| formula | symmetry | case | method | remark | surface formation energy [J/m²] |
|---|---|---|---|---|---|
| CoCu | P2/m | (001) surface, 14.2 Å film | MEAM (force field) | - | 1.4 |
| magnesium zinc selenide MgZnSe2 | P3m1, trigonal | (11-20) facet, slab thickness = 8.3 Å | r²SCAN | - | 0.4 |
| HInO2 | Pmn21 | (100) surface, 4.9 Å film | revPBE | doubtful: it includes the strain energy of another functional's geometry | 1.1 |
| CuPt-ordered InGaP2 | R3m, rhombohedral | (11-20) facet, slab thickness = 4.0 Å | rSCAN | doubtful: it includes the strain energy of another functional's geometry | 0.6 |
| KAlMo2O8 (potassium aluminum molybdate) | P-3m1, trigonal | (10-10) facet, slab thickness = 9.7 Å | PBE | - | 1.9 |
| CrSi2 (chromium disilicide) | I4/mmm, tetragonal | (110) facet, slab thickness = 10.8 Å | r²SCAN | doubtful: it includes the strain energy of another functional's geometry | 2.2 |
| PdSb2 (palladium diantimonide) | Pa-3, cubic | (111) facet, slab thickness = 3.7 Å | PBE | doubtful: it includes the strain energy of another functional's geometry | 0.4 |
| NbCo3 | P63/mmc | (0001) surface, 6.2 Å film | PET-OMat-S (machine-learned potential) | - | 2.4 |